Simulation summary

GGA-PBEsol run on NiMgTi2O6 [R3] finished: volume = 10.0 Å³/atom
GGA-PBEsol run on PbAl2ZrO6 [I-42m], at 10 gigapascals finished: volume = 9.9 Å³/atom